First-principles data

Ca2LaZn4Si4 (Immm) was studied in r2SCAN, where its absorption cross section per unit volume of a small sphere in water from 400 to 700 nm equals 10 μm²/μm³ and its absorption cross section per unit volume of a small sphere in water from 700 to 1350 nm equals 6.4 μm²/μm³. SrRhO3 (Cmcm) was studied in r2SCAN, where its absorption cross section per unit volume of a small sphere in water from 400 to 700 nm equals 9.8 μm²/μm³ and its absorption cross section per unit volume of a small sphere in water from 700 to 1350 nm equals 3.1 μm²/μm³. Within r2SCAN, Y6Au2Al (Immm) is found to have an absorption cross section per unit volume of a small sphere in water from 400 to 700 nm of 23 μm²/μm³ and an absorption cross section per unit volume of a small sphere in water from 700 to 1350 nm of 5.7 μm²/μm³. AgSc6S4 (Cmcm) was studied in r2SCAN, where its absorption cross section per unit volume of a small sphere in water from 400 to 700 nm equals 32 μm²/μm³ and its absorption cross section per unit volume of a small sphere in water from 700 to 1350 nm equals 7.1 μm²/μm³. Y5Sn13 (Immm) was studied in r2SCAN, where its absorption cross section per unit volume of a small sphere in water from 400 to 700 nm equals 13 μm²/μm³ and its absorption cross section per unit volume of a small sphere in water from 700 to 1350 nm equals 3.4 μm²/μm³. Ti5Mo3 (Pmm2) was studied in r2SCAN, where its absorption cross section per unit volume of a small sphere in water from 400 to 700 nm equals 12 μm²/μm³ and its absorption cross section per unit volume of a small sphere in water from 700 to 1350 nm equals 4.5 μm²/μm³. Sc2CuAl (P4/mmm) was studied in r2SCAN, where its absorption cross section per unit volume of a small sphere in water from 400 to 700 nm equals 19 μm²/μm³ and its absorption cross section per unit volume of a small sphere in water from 700 to 1350 nm equals 6.1 μm²/μm³. Within r2SCAN, LaAuGa2Al (Imm2) is found to have an absorption cross section per unit volume of a small sphere in water from 400 to 700 nm of 13 μm²/μm³ and an absorption cross section per unit volume of a small sphere in water from 700 to 1350 nm of 4.4 μm²/μm³. Within r2SCAN, CaCu2P4 (Fddd) is found to have an absorption cross section per unit volume of a small sphere in water from 400 to 700 nm of 7.3 μm²/μm³ and an absorption cross section per unit volume of a small sphere in water from 700 to 1350 nm of 2.7 μm²/μm³. Within r2SCAN+rVV10, SrLa4Se5 (I4/mmm) is found to have an absorption cross section per unit volume of a small sphere in water from 400 to 700 nm of 24 μm²/μm³ and an absorption cross section per unit volume of a small sphere in water from 700 to 1350 nm of 27 μm²/μm³. Within r2SCAN, ordered CaIr2Ge0.5Si1.5 (P-4m2) is found to have an absorption cross section per unit volume of a small sphere in water from 400 to 700 nm of 20 μm²/μm³ and an absorption cross section per unit volume of a small sphere in water from 700 to 1350 nm of 5.7 μm²/μm³. Pt9Al2Sb (P4/mmm) was studied in r2SCAN, where its absorption cross section per unit volume of a small sphere in water from 400 to 700 nm equals 9.0 μm²/μm³ and its absorption cross section per unit volume of a small sphere in water from 700 to 1350 nm equals 2.2 μm²/μm³.